Simulation summary

Within LAK on r2SCAN geometries, an H on metal at an O vacancy holding two H (charge 0) in amorphous InGaZnO_x (In/Ga/Zn molar ratio 1/1/4) (remark: such values missed their lab check, which had only other elements; a learned potential made the glass; some sites include a lasting rearrangement of the glass) is found to have a mean abs(C_Q) for ²H over 12 sites of 0.062 MHz, a ²H quadrupole coupling e²qQ/h (C_Q), smallest magnitude among 12 sites of 0.045 MHz, a ²H nuclear quadrupole coupling constant C_Q (absolute value, maximum over 12 sites) of 0.092 MHz and a site-to-site variation in the absolute ²H quadrupole coupling constant C_Q (1σ, 12 sites) of 0.013 MHz.